We ran HSE06 + SOC on electrons in Ag₃SbS₄ (Pmn2₁, no. 31) and found that its peak thermoelectric power factor per relaxation time at 300 K is 1.6 ×10¹⁰ W/(m K² s), its peak thermoelectric power factor per relaxation time at 600 K is 4.4 ×10¹⁰ W/(m K² s) and its peak thermoelectric power factor per relaxation time at 900 K is 7.6 ×10¹⁰ W/(m K² s).
When TiSc₂MnO₆ (P2₁/c, no. 14) is calculated with r2SCAN+U (remark: has imaginary modes), the frequency of the most unstable phonon mode is -78 cm-1, the maximum phonon wavenumber is 736 cm-1 and the highest zone-centre LO frequency is 735 cm-1.
We ran DFT (r2SCAN) on Rb2ZnH4 (Pnma) and found that its u_rms(Rb) along a at 298 K is 0.160 Å, its Rb rms displacement from equilibrium along b, ⟨u_b²⟩^(1/2), at 298 K is 0.156 Å, its √⟨u_c²⟩ of Rb at 298 K is 0.157 Å, its u_rms(Zn) along a at 298 K is 0.139 Å, its Zn rms displacement from equilibrium along b, ⟨u_b²⟩^(1/2), at 298 K is 0.134 Å and its √⟨u_c²⟩ of Zn at 298 K is 0.133 Å.
We ran DFT (r2SCAN) on cubic RuSrO₃ (remark: has imaginary modes; without LO-TO splitting) and found that its highest Γ-point phonon frequency is 578 cm-1.
We ran HSE06 + SOC on electrons in BiSr₄SbO (I4mm, no. 107) and found that its Seebeck coefficient at 900 K and a carrier concentration of 1e+18 cm⁻³ is -507 μV/K, its Seebeck coefficient at 900 K and a carrier concentration of 1e+19 cm⁻³ is -315 μV/K and its Seebeck coefficient at 900 K and a carrier concentration of 1e+20 cm⁻³ is -155 μV/K.
When Hg2GeSiP4 (I-4) is calculated with DFT (r2SCAN), the vib. free energy (50 K) is 42 meV atom⁻¹, the vib. free energy (100 K) is 38 meV atom⁻¹, the vib. free energy (200 K) is 19 meV atom⁻¹, the vib. free energy (298 K) is -8 meV atom⁻¹, the vib. free energy (600 K) is -133 meV atom⁻¹ and the vib. free energy (1000 K) is -356 meV atom⁻¹.
We ran DFT (r2SCAN) on Y₂SrF₈ (C2/m, no. 12) (remark: has imaginary modes) and found that its frequency of the most unstable phonon mode is -50 cm-1, its maximum phonon wavenumber is 521 cm-1 and its highest zone-centre LO frequency is 521 cm-1.
We ran r2SCAN + SOC on electrons in chalcopyrite InLiTe₂ and found that its Seebeck coefficient at 600 K and a carrier concentration of 1e+18 cm⁻³ is -540 μV/K, its Seebeck coefficient at 600 K and a carrier concentration of 1e+19 cm⁻³ is -352 μV/K, its Seebeck coefficient at 600 K and a carrier concentration of 1e+20 cm⁻³ is -209 μV/K and its Seebeck coefficient at 600 K and a carrier concentration of 1e+21 cm⁻³ is -109 μV/K.